Computed values

Task: estimate the the RPA on formation and cohesion (on r²SCAN's orbitals) result for BiInO3 in Pna21, no. 33.
Answer: atomisation energy per atom within the random phase approximation (RPA) 4.03 eV atom⁻¹